First-principles data

Task: estimate the HSE result for a (100)-oriented Ag2NaAsO4 surface [No. 121] (7.4 Å slab).
Answer: surface energy per unit area 0.66 J/m2

Task: estimate the HSE result for a (11-20)-oriented Cu2ScYO4 surface [No. 164] (5.0 Å slab).
Answer: surface energy per unit area 1.08 J/m2

Q: What does r²SCAN give for the (010) surface of CuZn3Ga [Cmcm] (11.5 Å film)?
A: The surface energy per unit area is 1.02 J/m2.

Q: What does PET-MAD-S 1.6 (machine-learned potential) give for the (0001) surface of La2Pt6Zn [P-3m1] (6.1 Å film)?
A: The surface energy per unit area is 1.02 J/m2.

Task: estimate the r²SCAN result for a (101)-oriented InCo2Nb2 surface [No. 127] (4.2 Å slab).
Answer: surface energy per unit area 2.17 J/m2

Q: What does r2SCAN+D3(BJ) give for the (100) surface of KAgF5 [C2/m] (8.5 Å film)?
A: The surface energy per unit area is 0.22 J/m2.

Task: estimate the r²SCAN result for the (001) surface of AuAgSn2 [P21/m] (21.1 Å film).
Answer: surface energy per unit area 0.46 J/m2

Q: What does SOGGA give for a (10-10)-oriented V2Ti surface [No. 194] (4.3 Å slab) (remark: doubtful: it includes the strain energy of another functional's geometry)?
A: The surface energy per unit area is 2.39 J/m2.

Task: estimate the HSE result for the (100) surface of CaMgGa2Al [I-4m2] (8.5 Å film) (remark: doubtful: it includes the strain energy of another functional's geometry).
Answer: surface energy per unit area 0.98 J/m2

Q: What does PET-OMat-S (machine-learned potential) give for the (100) surface of La5NS4 [I4/mmm] (8.1 Å film)?
A: The surface energy per unit area is 0.75 J/m2.

Q: What does r²SCAN give for a (010)-oriented La2OS2 surface [No. 36] (22.9 Å slab)?
A: The surface energy per unit area is 0.88 J/m2.

Task: estimate the PET-OMat-S (machine-learned potential) result for a (11-20)-oriented IrB3 surface [No. 194] (4.4 Å slab).
Answer: surface energy per unit area 2.12 J/m2